DFT results

[DFT (r2SCAN)] Lu₂TaNbO₈ (P2, no. 3) (remark: doubtful: it includes the strain energy of another functional's geometry): energy of mixing from LuTaO4 and LuNbO4 in the P2/c structure = 5.794 meV/atom